Simulation summary

Calculations on the reaction Mo(CH2CHCH2)Cp(CO)2* → Mo(cyclo[CCHCHCHCH])(CH2CHCH2)(CO)2* + H* on Mo(110) precovered with 4.6 H per nm² (1.75 nm² cell) with RPBE//rev-vdW-DF2 (remark: the barrier may be far too high, as the path may not begin at the reactant's lowest pose) yield an ETS relative to the gas-phase reactant of -0.76 eV and a transition-state energy relative to that on the clean surface, both referenced to the gas phase of 0.29 eV.
With optB88-vdW//rev-vdW-DF2, we obtain for the reaction Ru(cymene)(chd)* → Ru(cyclo[C(CH(CH3)2)CHCHC(CH2)CHCH])(chd)* + H* on Ru(0001) precovered with 5.0 H per nm² (1.59 nm² cell, chd: 1,3-cyclohexadiene, cymene: p-cymene) (remark: the same calculation in rev-vdW-DF2 missed its lab check on clean surfaces' barriers; the search may have missed a lower arrangement of the layer; any barrier to entering the layer is left out) an ETS relative to the gas-phase reactant of -1.25 eV.